Compound & Symmetry & Method & Calculated direct band gap [eV] \\
\hline
C3SeCl & P2/c & HSE06 & 2.13 \\
CrP2 & Pnnm & r2SCAN & 0.50 \\
AgNa3O2 & Ibam & HSE06 & 2.48 \\
SnLi2GeO4 & C2 & r2SCAN & 2.95 \\